DFT results

formula; symmetry; method; remark; heat of formation [eV atom⁻¹]
Zn3HgS4; Cmmm; HSE06 hybrid DFT; -; -0.5
CaAg₂GeCl₆; #146; vdW-DF3-opt2; -; -1.3
Cs2InSb; Amm2; PET-MAD-S 1.6 (machine-learned potential); -; -0.5
Ga₃InP₃As; #8; r2SCAN meta-GGA; -; -0.5
HgZnCd₄Se₆; #8; r2SCAN+rVV10; -; -0.6
Ta₂BaF₆; #162; PET-MAD-S 1.6 (machine-learned potential); doubtful: it relaxed to a cell whose proportions differ from the given one's by over 8%; -2.9
Ga₃P₂As; #21; r2SCAN meta-GGA; -; -0.5
Hg₃K₃Rb₃TeSe₂; #44; DFT (PBEsol); -; -0.7
Al₂MgTe₄; #97; DFT (PBEsol); -; -0.4
Sn₃PdCa₂; #8; r2SCAN meta-GGA; -; -0.7
InNiGe; #216; PET-OMat-S (machine-learned potential); -; -0.1
Sn₄ZnSeTe₄; #107; r2SCAN+rVV10; -; -0.3